DFT results

With r2SCAN+rVV10, we obtain for ferroelectric orthorhombic (Pca2_1) Hf<sub>0.5</sub>Zr<sub>0.5</sub>O<sub>2</sub>(001) sandwiched between RuAl(110) electrodes under short-circuit conditions (8 cation planes thick, ordered alloy, CsCl-type RuAl strained to fit the film, abrupt single-domain model, polarization counted from cubic fluorite, with 1/2 N added for each outermost cation at its top interface, polarized away from the top interface, planes counted from the interface that the polarization points away from) (remark: not checked against measurements) an out-of-plane component of the cation–anion relative polar displacement for cation layer 2 of 0.27 angstrom, an out-of-plane component of the cation–anion relative polar displacement for cation layer 3 of 0.28 angstrom, an out-of-plane component of the cation–anion relative polar displacement for cation layer 4 of 0.28 angstrom, an out-of-plane component of the cation–anion relative polar displacement for cation layer 5 of 0.29 angstrom, an out-of-plane component of the cation–anion relative polar displacement for cation layer 6 of 0.29 angstrom and an out-of-plane component of the cation–anion relative polar displacement for cation layer 7 of 0.30 angstrom.